DFT results

Crystal, Symmetry, Functional, Volume per atom [Å³ per atom]
TiPb2PoO6, C2/m, HSE, 14